First-principles data

PBE+D3(BJ) run on ordered Cd0.5Zn0.5Se in #156 (remark: without LO-TO splitting) finished: maximum zone-center phonon frequency (no LO-TO splitting) = 212 cm-1
PET-OMat-S (machine-learned potential) run on SrCoAsO2 in #123 (remark: without LO-TO splitting) finished: maximum zone-center phonon frequency (no LO-TO splitting) = 327 cm-1
r2SCAN+SOC run on GeF4, nanosheet (remark: without LO-TO splitting) finished: maximum zone-center phonon frequency (no LO-TO splitting) = 849 cm-1
DFT (PBE) run on Be12Pt in #139, under uniaxial strain of +0.75% in the [001] direction (remark: without LO-TO splitting) finished: maximum zone-center phonon frequency (no LO-TO splitting) = 830 cm-1